Calculated properties

1. hydroxylated α-cristobalite SiO2(101) (single silanols, 4.9 OH/nm²), Si atom (in C8H11O2Si; bonded to 2 O and C, and to O of the surface) of the adsorbed product of the step O-H* + SiPh(OMe)3 → O-SiPh(OMe)2* + MeOH, adsorbed at an areal density of 0.61/nm²: PBEsol ΔSCF on r²SCAN+rVV10 geometries (remark: not checked against measurements; the product may have lower forms) core-level Si 2p3/2 binding-energy shift (relative to Si bonded to 3 O and C in gaseous SiPh(OMe)3) 0.71 eV
2. adsorbed layer of H atoms on Co/Si-terminated CoSi2(110), surface cell area 1.21 nm²: harmonic free energies on r²SCAN+rVV10//rev-vdW-DF2 (remark: not checked against measurements; rough, and ignores reactions) equilibrium adsorbate coverage at 200 °C, p(H2) = 10 Pa 0.0 per nm², equilibrium adsorbate coverage at 300 °C, p(H2) = 10 Pa 0.0 per nm², equilibrium adsorbate coverage at 400 °C, p(H2) = 10 Pa 0.0 per nm²
3. Zr(CH3NCH2)(N(CH3)2) adsorbed on Si-terminated ZrSi2(021) (axes c < a < b): optB88-vdW//rev-vdW-DF2 (remark: the same calculation in rev-vdW-DF2 missed its lab check) E_form using solid Zr and CH4, NH3 and H2 gases as references 1.10 eV
4. a-InZnO (In:Zn = 1:1), In atom (with a share of the trapped electrons; neighbours O at 2.13, 2.18, 2.18 and 2.45 Å; nearest metal In at 2.80 Å; 5.24 Å from the defect) at interstitial H (charge -1; as a hydroxyl; nearest metals In at 2.6 Å, In at 2.6 Å, Zn at 2.7 Å, In at 2.7 Å and Zn at 2.7 Å): DFT (r2SCAN) (remark: not checked against measurements; a learned potential made the glass; the structure isn't a minimum in HSE06; it may ionize in a larger cell; metals trap two of the electrons, and in HSE06 such forms are almost never as stable as charge +1; includes a lasting rearrangement of the glass; without the cell's charged background, about 0.2 eV higher per unit of positive charge; with the core hole its sign may differ) In 1s BE shift (initial state only) vs. mean In BE of the defect-free film 0.17 eV, initial-state contribution to the In 1s binding energy shift, referenced to the same atom with no defect present -0.21 eV
5. a-GaZnO (Ga:Zn = 5:1), Ga atom (neighbours O at 1.82, 1.83 and 1.89 Å; nearest metal Ga at 2.66 Å; 4.67 Å from the defect) with the most spin in its sphere at an O vacancy holding one H (charge 0; as H on metal; the missing O was bonded to 2 Ga and 2 Zn; nearest metals Zn at 1.8 Å, Ga at 1.9 Å, Zn at 2.2 Å, Ga at 2.3 Å and Ga at 3.2 Å): DFT (r2SCAN) (remark: not checked against measurements; a learned potential made the glass; this method's Ga and In couplings were 30 to 70% too small in two measured radicals; the isotropic part lacks core polarization; this form is never the stable one in HSE06) ⁶⁹Ga isotropic hyperfine coupling constant 1588 MHz, ⁶⁹Ga principal HFCC (smallest in magnitude) 1514 MHz, intermediate-magnitude principal value of the ⁶⁹Ga hyperfine tensor 1520 MHz, ⁶⁹Ga hyperfine coupling Azz (largest-magnitude principal value) 1730 MHz
6. Σ5 [001] symmetric tilt GB with (210) boundary plane in fcc Ag: RPBE (remark: the same calculation in r2SCAN missed its lab check) interfacial energy of the grain boundary 0.462 J/m²
7. an isolated pair of neutral V and Sr atoms, lowest electronic state found: scalar-relativistic r²SCAN ε_HOMO(R = 0.25 Å) -3.83 eV, ε_HOMO(R = 0.3 Å) -4.61 eV, ε_HOMO(R = 0.35 Å) -3.82 eV, ε_HOMO(R = 0.4 Å) -4.51 eV, ε_HOMO(R = 0.45 Å) -4.27 eV, ε_HOMO(R = 0.5 Å) -3.72 eV
8. H-terminated Si(001)-(2×1) except at the reaction site, reaction SiH2Cl2(g) → SiHCl2* + H* (dissociative adsorption; SiHCl2 goes to the Ge atom and H to the Si atom) at the two atoms of one dimer (bare Si and bare Ge), 2.36 nm² surface cell: transition-state theory on rev-vdW-DF2//r²SCAN+rVV10 (remark: r2SCAN+rVV10 missed its lab check on barriers) log10 k_ads→TS (k in s⁻¹) at 800 °C 10.9, log10 k_ads→TS (k in s⁻¹) at 1000 °C 11.1